{"compound": "Mo4S5SeTe2", "space_group": "Cm", "system": "-1.5% biaxial strain in the (100) plane", "method": "PBE0@PBE", "computed smallest direct gap [eV]": 2.083}
{"compound": "Pb8SSe3Te4", "space_group": "C2/m", "method": "HSE06@PBE", "computed smallest direct gap [eV]": 0.773}
{"compound": "monoclinic Ge2STe", "space_group": "Cm", "system": "-2.25% biaxial (100) strain at constant perpendicular cell length", "method": "revPBE", "computed smallest direct gap [eV]": 0.286}
{"compound": "Sn3ZrS4Se4", "space_group": "P-3m1", "method": "HSE06@PBE", "computed smallest direct gap [eV]": 1.754}